Task: estimate the PBEsol result for Ni9GaGe2 [P-3m1].
Answer: mixing energy relative to Ni3Ge and Ni3Ga in the Pm-3m structure -0.774 meV/atom, isotropic Poisson ratio (VRH) 0.304, longitudinal sound speed in the polycrystalline material 6.059 km s⁻¹, transverse wave speed c_T in a polycrystalline solid 3.216 km s⁻¹ and Debye temperature from elastic constants 481.7 K